Computed values

According to r²SCAN on r²SCAN+rVV10 geometries, a Si atom (in C3H9Si; bonded to 3 C, and to Si and Ti of the surface) of reacted SiMe3(OMe) (split into C3H9Si (on Si and Ti) and CH3O (on Ti)) on bare (001) surface of C54-TiSi₂ (coverage = 0.64/nm2) (remark: the thin slab distorts; the surface is metastable, as it has a lower form; other products may be lower) has a ground-state Bader charge of Si of 1.92 e, a Q_Bader of Si (final state, incl. core-hole charge) of 0.98 e and an adsorbate Bader electron gain in the core-hole state (overstates charge transfer) of 0.93. At the r²SCAN on r²SCAN+rVV10 geometries level, a surface Si atom (bonded to H and 2 Si, and to N of the adsorbate; 0.1 Å above the adsorbate-free surface's top heavy atom) beside intact adsorbed NH2 on Si(100)-(2×1):H with H–Si–Si–H dimers (coverage = 0.85/nm2) (remark: at best metastable, as a reacted form is lower; a bond of the surface opens) shows a ground-state Bader charge of Si of 1.48 e and a Q_Bader of Si (final state, incl. core-hole charge) of 0.36 e. At the r²SCAN on r²SCAN+rVV10 geometries level, a surface Si atom (bonded to 3 Ge, and to F of the adsorbate; 0.4 Å below the adsorbate-free surface's top heavy atom) beside reacted F2 (split into 2 × F (on Si)) on pristine Si₀.₅Ge₀.₅(100) with buckled dimers in a p(2×2) arrangement (coverage = 0.82/nm2) (remark: one random arrangement of the alloy; other products may be lower) shows a ground-state Bader charge of Si of 1.06 e and a Q_Bader of Si (final state, incl. core-hole charge) of 0.44 e.